1. clean Cu(111), reaction [C6H12BO2]* + HfCl4 → Cl* + [C6H12BO2]HfCl3* at a full inhibitor layer of pinacolborane (bound by HBpin → BC6H12O2* + ½ H2; 2.7 per nm²), in-plane cell area 1.48 nm²: r2SCAN+rVV10 Bader partial charge on the reacting Cu atom in the transition-state structure 0.12 e, Bader partial charge on the reacting O atom in the transition-state structure -1.34 e, Bader partial charge on the reacting Hf atom in the transition-state structure 2.32 e, Bader partial charge on the reacting Cl atom in the transition-state structure -0.62 e